Computed values

reactant-side complex on the gas-phase pathway from HfI$_{4}$ + cyclo[NHSiH$_{2}$NHSiH$_{2}$] to Hf(NHSiH$_{2}$NHSiH$_{2}$I)I$_{3}$, singlet; second reactant: a molecular model of a silazane ring of two Si; surface modeled: silicon nitride; PBE0-D3(BJ)//ωB97X-D3(BJ) (remark: not checked against measurements; a structure keeps a stray imaginary mode); enthalpy at 298 K relative to the separated reactants: -88.9 kJ/mol
post-reactive complex in the gas-phase reaction of ZrF$_{4}$ with HCl to give ZrClF$_{3}$ and HF, singlet state; PW6B95-D3(BJ)//ωB97X-D3(BJ) (remark: not checked against measurements); enthalpy at 298 K relative to the separated reactants: -10.6 kJ/mol
oxidative-addition intermediate for IrCl(CO)$_{2}$(g) + H$_{2}$(g) → IrH$_{2}$Cl(CO)$_{2}$(g), singlet state, after bond formation but before bond cleavage; PBE0-D3(BJ)//ωB97X-D3(BJ) (remark: not checked against measurements); enthalpy at 298 K relative to the separated reactants: -42.5 kJ/mol
product complex (PC) of MoO$_{2}$Br$_{2}$(g) + Si(NH$_{2}$)$_{3}$(g) → MoO$_{2}$Br(g) + SiBr(NH$_{2}$)$_{3}$(g), doublet; second reactant: a molecular model of a K centre, which is a threefold Si with an unpaired electron; surface modeled: silicon nitride; PW6B95-D3(BJ)//ωB97X-D3(BJ) (remark: not checked against measurements); enthalpy at 298 K relative to the separated reactants: -225.6 kJ/mol
intermediate in the insertion reaction Ti(CH$_{3}$)Cl$_{3}$ + SiH$_{2}$ → Ti(SiH$_{2}$Cl)(CH$_{3}$)Cl$_{2}$ in the gas phase, singlet state, after bond formation but before bond cleavage; PBE0-D3(BJ)//ωB97X-D3(BJ) (remark: not checked against measurements); enthalpy at 298 K relative to the separated reactants: -149.0 kJ/mol
product complex (PC) of MoOF$_{4}$(g) + Si(CH$_{3}$)(OSiH$_{3}$)$_{3}$(g) → MoO(CH$_{3}$)F$_{3}$(g) + SiF(OSiH$_{3}$)$_{3}$(g), singlet; second reactant: a molecular model of a methyl; surface modeled: a low-k organosilicate; PW6B95-D3(BJ)//ωB97X-D3(BJ) (remark: not checked against measurements); enthalpy at 298 K relative to the separated reactants: -70.7 kJ/mol
NbHBr$_{4}$···AlH$_{2}$Br product complex formed by gas-phase ligand exchange between NbBr$_{5}$ and AlH$_{3}$, singlet state; ωB97M-V//ωB97X-D3(BJ) (remark: not checked against measurements); enthalpy at 298 K relative to the separated reactants: -188.6 kJ/mol
RhH(CO)$_{2}$···SiHCl$_{3}$ product complex formed by gas-phase ligand exchange between RhCl(CO)$_{2}$ and SiH$_{2}$Cl$_{2}$, singlet state; ωB97M-V//ωB97X-D3(BJ) (remark: not checked against measurements); enthalpy at 298 K relative to the separated reactants: -111.5 kJ/mol
the reactant complex of the gas-phase oxidative addition Ir(EtCp) + H2O → IrH(EtCp)(OH), triplet; ωB97M-V//ωB97X-D3(BJ) (remark: not checked against measurements; strong spin-orbit coupling is left out); enthalpy at 298 K relative to the separated reactants: -88.7 kJ/mol
pre-reactive complex for gas-phase ligand exchange between RuCl2(CO)3 and AlH3 to form RuHCl(CO)3 and AlH2Cl, spin multiplicity 1; PW6B95-D3(BJ)//ωB97X-D3(BJ) (remark: not checked against measurements); enthalpy at 298 K relative to the separated reactants: -69.4 kJ/mol
GeHCl$_{3}$···Al(CH$_{3}$)$_{2}$Cl product complex formed by gas-phase ligand exchange between GeCl$_{4}$ and AlH(CH$_{3}$)$_{2}$, singlet state; ωB97M-V//ωB97X-D3(BJ) (remark: not checked against measurements); enthalpy at 298 K relative to the separated reactants: -148.1 kJ/mol
reactant complex of the gas-phase reaction HfCpCl3 + B(OH)(OSiH3)2 → Hf(OB(OSiH3)2)CpCl2 + HCl, singlet; second reactant: a molecular model of boron's hydroxyl; surface modeled: silica; r2SCAN-D4//ωB97X-D3(BJ) (remark: not checked against measurements); enthalpy at 298 K relative to the separated reactants: -31.6 kJ/mol